DFT results

Crystal	Space group	Functional	Result
La₂YAg₃	P4/mmm	DFT-r2SCAN	interband contribution to ε_2 at 0.5 eV 49; interband contribution to ε_2 at 0.75 eV 36; interband contribution to ε_2 at 1 eV 29; interband contribution to ε_2 at 1.25 eV 17; interband contribution to ε_2 at 1.5 eV 13; interband contribution to ε_2 at 2 eV 8.8
EuYIn₂	P4/mmm	DFT-r2SCAN	interband contribution to ε_2 at 3 eV 9.9; interband contribution to ε_2 at 5 eV 5.1
La₂Ni₄PtSb₃	P-4m2	DFT-r2SCAN	interband contribution to ε_2 at 0.5 eV 44; interband contribution to ε_2 at 0.75 eV 27; interband contribution to ε_2 at 1 eV 29; interband contribution to ε_2 at 1.25 eV 27; interband contribution to ε_2 at 1.5 eV 20; interband contribution to ε_2 at 2 eV 14
Ta₄GeP	P4/mcc	DFT-r2SCAN	interband contribution to ε_2 at 3 eV 20; interband contribution to ε_2 at 5 eV 11
Ba₃Pd₂Au₂Ge₄	Immm	DFT-r2SCAN	interband contribution to ε_2 at 0.5 eV 38; interband contribution to ε_2 at 0.75 eV 17; interband contribution to ε_2 at 1 eV 18; interband contribution to ε_2 at 1.25 eV 31; interband contribution to ε_2 at 1.5 eV 26; interband contribution to ε_2 at 2 eV 9.2
Sr₂RhGa₆	P-3m1	DFT-r2SCAN	interband contribution to ε_2 at 3 eV 12; interband contribution to ε_2 at 5 eV 6.3
Y₆AlTe₅	C2/m	r²SCAN+rVV10	interband contribution to ε_2 at 0.5 eV 18; interband contribution to ε_2 at 0.75 eV 9.3; interband contribution to ε_2 at 1 eV 6.3; interband contribution to ε_2 at 1.25 eV 8.8; interband contribution to ε_2 at 1.5 eV 7.9; interband contribution to ε_2 at 2 eV 7.6
IrAl₆Ge₂	P-62m	DFT-r2SCAN	interband contribution to ε_2 at 0.5 eV 19; interband contribution to ε_2 at 0.75 eV 34; interband contribution to ε_2 at 1 eV 33; interband contribution to ε_2 at 1.25 eV 21; interband contribution to ε_2 at 1.5 eV 22; interband contribution to ε_2 at 2 eV 36
Sc₂NiRh	P4/mmm	DFT-r2SCAN	interband contribution to ε_2 at 3 eV 9.0; interband contribution to ε_2 at 5 eV 12
Sc₄PdGa₂Al	R-3m	DFT-r2SCAN	interband contribution to ε_2 at 3 eV 14; interband contribution to ε_2 at 5 eV 11
Ca3Zn	Pnma	DFT-r2SCAN	interband contribution to ε_2 at 0.5 eV 96; interband contribution to ε_2 at 0.75 eV 46; interband contribution to ε_2 at 1 eV 25; interband contribution to ε_2 at 1.25 eV 13; interband contribution to ε_2 at 1.5 eV 9.3; interband contribution to ε_2 at 2 eV 5.1
Sc₃Hf₃TaN₈	R-3m	DFT-r2SCAN	interband contribution to ε_2 at 3 eV 5.6; interband contribution to ε_2 at 5 eV 4.2